[PET-OMAD-S (machine-learned potential)] Y₃CuAl₃Ge₂(10-10) surface (space group #189), d_slab = 12.0 Å: specific surface energy = 1.16 J m-2
[PET-OMat-S (machine-learned potential)] Pt₄Ni₃Ga(100) surface (space group #139), d_slab = 7.7 Å: specific surface energy = 1.89 J m-2